Computed values

lanarkite-type dilead molybdate by DFT-PBEsol => electron mass in the lightest direction 0.68 mₑ, electron mass in the heaviest direction 1.94 mₑ, density-of-states mass of the electrons 1.29 mₑ, electrons' distance to the next band at their edge 0.35 eV, electrons' least distance to the next band, among the states near their edge 0.18 eV, distance from the electrons' edge to the other spin's 0.00 eV